DFT results

| Crystal | Symmetry | Theory | Remark | Site magnetic moment (max.) [Bohr magnetons] | Saturation magnetization [T] | Modulus of the electron spin polarization P(E_F) [%] | Energy change from FM to the most stable non-FM ordering [meV per magnetic atom] |
|---|---|---|---|---|---|---|---|
| intermetallic Co3Al2 | I4/mmm | DFT (PBEsol) | the magnetic order is undecided | 1.35 | 0.54 | 50 | 2 |
| TiTaBi2 | P21/m | r2SCAN+rVV10 | - | 0.67 | 0.00 | 0.00 | -15 |